Simulation summary

compound  symmetry  theory  remark  mixing energy relative to MgO and MgS in the Fm-3m structure [meV/atom]
tetragonal Mg₂SO  No. 123  revTPSS  doubtful: the cell and its end members may not have kept one structure  376.5
cubic Mg₄SO₃  No. 221  PBE+D3(BJ)  doubtful: the cell and its end members may not have kept one structure  327.9